Simulation summary

DSH run on Cs₂LiAlH₆ (space group Fm3̄m), keeping the Rb₂LiAlH₆ lattice finished: computed smallest direct gap = 5.040 eV, 50th-percentile optical transition energy = 9.397 eV
HSE06 hybrid DFT run on delafossite LaCuO₂, +1.6% biaxial strain parallel to (101̄0) finished: computed smallest direct gap = 4.005 eV, total energy per atom referenced to zero strain = 5.535 meV/atom, ⟨σ_∥⟩ (tension positive) = 3.020 GPa
DD-r²SCANH run on PbTl2Se2O8 (space group R-3m) finished: computed smallest direct gap = 6.310 eV
HSE06 hybrid DFT run on ScLiO₂ (space group P6₃/mmc) finished: computed smallest direct gap = 5.318 eV, harmonic average of the effective mass of holes over crystal directions = 1.111 m₀
HSE06+D3 run on gold trichloride (space group P2₁/c), P = 1 GPa finished: computed smallest direct gap = 2.588 eV
HSE06 hybrid DFT run on Pb2AuCuS2F2 (space group P-4m2) finished: computed smallest direct gap = 2.216 eV, harmonic average of the effective mass of holes over crystal directions = 0.683 m₀
HSE06 hybrid DFT run on Mg₂Sn₂STe₃ (space group P4mm) finished: computed smallest direct gap = 0.427 eV, 50th-percentile optical transition energy = 2.092 eV
r²SCAN+rVV10 run on bismuthinite (Bi2S3) (space group Pnma) finished: computed smallest direct gap = 1.645 eV [experimental value: Bi2S3 (Pnma): smallest direct gap 1.7 eV (electrodeposited film)]
HSE06 hybrid DFT run on KClF₆ (space group R3̄m), +0.8% biaxial strain parallel to (112̄0) finished: computed smallest direct gap = 4.554 eV, total energy per atom referenced to zero strain = -0.103 meV/atom, ⟨σ_∥⟩ (tension positive) = 0.216 GPa
GW (G0W0 from PBEsol) run on cubic barium titanium oxide (space group Pm3̄m), P = 4 GPa finished: computed smallest direct gap = 3.308 eV [experimental value: BaTiO3 (Pm-3m) at ambient pressure: band gap 3.41 eV (thermal gap from high-temperature equilibrium conductivity (above 600 C), conductivity minimum vs PO2)]
GFN1-xTB (tight binding) run on B5PAs3Sb (space group R3m) finished: computed smallest direct gap = 1.427 eV
evGW0@r²SCAN run on TlVF₈ (space group Amm2) finished: computed smallest direct gap = 5.652 eV, 50th-percentile optical transition energy = 10.07 eV